1. OH-terminated amorphous SiO₂ (4.1 OH nm⁻²), surface O atom (bonded to Si, and to Si of the adsorbate; 0.4 Å below the adsorbate-free surface's top heavy atom) beside the adsorbed product of the step O-H* + SiH2(NEt2)2 → O-SiH2(NEt2)* + HNEt2, 0.69 nm⁻² coverage: HSE06 ΔSCF on r²SCAN+rVV10 geometries (remark: its lab check passed, but had no case like this; one small patch, and a learned potential made the glass; the surface is metastable, as it has a lower form; the product may have lower forms) EB(O 1s) (adsorbate-free surface E_vac = 0, calibrated to one experimental line) 538.08 eV, O 1s BE shift from the substrate signal -0.09 eV
2. amorphous InGaZnO₄ generated with a cooling rate of 270 K/ps, O atom (bonded to 1 In, 1 Ga and 1 Zn at 1.81 to 2.07 Å), defect-free, melt-quenched sample 6: DFT-r2SCAN (remark: such values missed their lab check; a learned potential made the glass) nuclear quadrupole coupling constant C_Q of ¹⁷O 5.14 MHz, electric-field-gradient (EFG) asymmetry η 0.46